{"compound": "amorphous InGaZnO4 of low density (5.24 g/cm³)", "system": "In atom (neighbours O at 2.11, 2.12 and 2.20 Å; nearest metal Zn at 2.98 Å; 2.15 Å from the defect) with the most spin in its sphere at an O vacancy holding one H (charge 0; as H on metal; the missing O was bonded to 1 In and 2 Zn; nearest metals Zn at 1.6 Å, Zn at 2.0 Å, In at 2.1 Å, Zn at 3.8 Å and In at 4.0 Å)", "method": "HSE06 on r²SCAN geometries", "remark": "a learned potential made the glass; it may ionize in a larger cell; this form is never the stable one in HSE06", "s-channel spin population in the atom's projector augmented-wave sphere [electrons]": 0.246, "p-orbital spin population in the atom's PAW sphere [electrons]": 0.063, "d-orbital spin population in the atom's PAW sphere [electrons]": 0.001}
{"compound": "a-GaZnO (Ga:Zn = 1:1)", "system": "Zn atom (neighbours O at 1.92, 1.98, 2.05 and 2.17 Å; nearest metal Ga at 2.82 Å; 2.34 Å from the defect) at an O vacancy with one H 2.5 Å away (charge 0; as H on metal; the missing O was bonded to 1 Ga and 2 Zn; the metals nearest to the vacant site are Ga at 1.6 Å, Zn at 1.7 Å, Zn at 2.3 Å, Ga at 3.2 Å and Ga at 3.4 Å)", "method": "LAK on r²SCAN geometries", "remark": "a learned potential made the glass; this form is never the stable one in HSE06", "s-channel spin population in the atom's projector augmented-wave sphere [electrons]": -0.001, "p-orbital spin population in the atom's PAW sphere [electrons]": 0.000, "d-orbital spin population in the atom's PAW sphere [electrons]": 0.004}